DFT results

Crystal & Symmetry & Case & Theory & Formation energy [eV/atom] \\
\hline
Co3AlSi5 & Imm2 & - & r²SCAN & -0.4 \\
Ca7Mn16ZnAs16 & Cm & - & r²SCAN & -0.8 \\
Y₄AlSe₃ & No. 221 & - & r²SCAN & -1.6 \\
RbSr₅Cr₈P₈ & No. 8 & - & r²SCAN+rVV10 & -0.7 \\
HfRe & No. 221 & - & PBEsol & -0.3 \\
Sc₁₆Ge₁₁Se & No. 81 & - & r²SCAN & -1.0 \\
CuP15 & P-1 & no spin & r²SCAN & -0.1 \\
TaNbW₂ & No. 225 & - & r²SCAN & -0.1 \\
Mn₁₅Ni₄₇BeB & No. 44 & - & PBEsol & -0.1 \\
NaSr₅GeSe₅ & No. 5 & ISPIN = 1 & r²SCAN & -2.0 \\
Mn₂Os₃Si & No. 71 & - & r²SCAN & -0.2 \\
Ba4W3O12 & R-3m & - & r²SCAN & -2.8 \\
Mo₅Sb₂P₄ & No. 187 & - & r²SCAN & -0.5 \\
Nb₅Au₂Zn & No. 123 & - & r²SCAN & 0.0 \\
sodium antimony disulfide & No. 1 & - & r²SCAN & -0.8 \\
Ba₃Bi₄O₁₂ & No. 229 & - & r²SCAN & -1.7 \\